Calculated properties

the study of a defect (r2SCAN, against HSE06's band edges, with one trapped carrier's self-interaction removed) run on Al2Te4O11 (space group P21/c), antimony substituting for aluminum (Sb_Al) finished: E_form (mid-gap Fermi level, growth conditions favoring the defect) = 0.77 eV